Calculated properties

Task: estimate the r2SCAN+rVV10 result for a surface Pd atom (bonded to H and 9 Pd; level with the adsorbate-free surface's top heavy atom; one of 8 alike) beside reacted Si2H6 (split into 2 × SiH (on Pd) and 4 × H (on Pd)) on bare Pd(111) (coverage 0.95 per nm²) (remark: other products may be lower).
Answer: internuclear distance of the palladium-hydrogen bond 1.76 angstrom, Pd-Pd bond length (min) 2.70 angstrom and upper end of the Pd–Pd bond-length range 2.78 angstrom